{"compound": "La1 O2 Y1", "space_group": "R-3m", "system": "(11-23) surface", "method": "r2SCAN meta-GGA", "work function [eV]": 2.41}
{"compound": "Nb2 O6 Sc1", "space_group": "P2_1/c", "method": "PBEsol+U, of the electrons alone, at long wavelengths", "optical birefringence": 0.232, "refraction index": 2.622}
{"compound": "Al2TeSe2", "space_group": "I41md", "method": "AMSET without the carriers' screening of phonons (r2SCAN's bands fitted to HSE06's, with spin-orbit coupling)", "polar optical phonon (POP) fraction of intrinsic hole scattering at 900 K [%]": 93, "ratio of the maximum p-type power factor along the best axis to the worst-axis power factor at the same carrier concentration (AMSET, 900 K)": 1.3, "(S²σ)_max for hole doping along the highest-PF axis (AMSET, T = 900 K) [μW/(cm K²)]": 2.8, "AMSET-predicted p-type electrical conductivity at a carrier density of 10¹⁹ cm⁻³ and T = 900 K [S/cm]": 1, "μ_p from AMSET at 900 K and 10¹⁹ holes/cm³ [cm2/V·s]": 1}
{"compound": "Cs2 O4 W1", "space_group": "Pnma", "method": "DD-RSH-CAM with spin-orbit coupling", "calculated smallest vertical gap relative to the band gap E_g, both from DD-RSH-CAM [eV]": 0.02}
{"compound": "Cl5 Dy1 K2", "space_group": "Pnma", "method": "r2SCAN+rVV10", "maximum zone-center phonon frequency without the nonanalytic correction [cm⁻¹]": 265, "dominant Raman peak position (120–400 cm⁻¹ window) [cm⁻¹]": 249, "Raman scattering efficiency of the strongest peak in the 120–400 cm⁻¹ range [10⁻⁹ per cm and steradian]": 38.7, "area of the dominant Raman band in the 120–400 cm⁻¹ window normalised to the whole-spectrum area [%]": 35, "combined scattering efficiency of all Raman peaks from 120 to 400 cm⁻¹ (longitudinal optical phonons omitted) [10⁻⁹ per cm and steradian]": 90.0}
{"compound": "As1 Au1 Sr1", "space_group": "P6_3/mmc", "method": "r2SCAN meta-GGA", "E_form [eV per atom]": -1.07}
{"compound": "Ni1 O6 Si2 Zn1", "space_group": "C2/c", "system": "(110) surface", "method": "r2SCAN meta-GGA", "surface energy [J/m^2]": 1.04}
{"compound": "Hf2 O7 Sr3", "space_group": "Ccce", "method": "PBE0", "net spin moment [μ_B/atom]": 0.00}
{"compound": "CaGeO3 wollastonite", "method": "HSE06 hybrid DFT", "calculated minimum direct band gap [eV]": 5.56, "ρ [g/cm3]": 3.66, "energy above the lowest-energy combination of other phases [meV atom⁻¹]": -14, "experimental value": "density 3.75 g/cm³ (wollastonite type)"}
{"compound": "Bi1 K3 O4", "space_group": "P-1", "method": "a photodiode's simulation (drift-diffusion, with HSE06's gap and AMSET on r2SCAN's bands)", "photodiode f_3dB [GHz]": 0.71, "bandwidth-efficiency product (BEP) [GHz]": 0.71, "photocurrent density at saturation [A/cm²]": 31.8, "quantum efficiency at a wavelength of 248 nm [%]": 100}
{"compound": "Be1 O2 Zn1", "space_group": "I-42d", "method": "HSE06 hybrid DFT", "min[E_CB2(k) − E_CB1(k)] for k near the CBM (HSE06, up to 5 eV) [eV]": 2.76}
{"compound": "α-MoSi2", "method": "r2SCAN meta-GGA", "G [GPa]": 196, "modulus of elasticity [GPa]": 454, "experimental value": "shear modulus 191 GPa, Young's modulus 421 GPa (ceramic)"}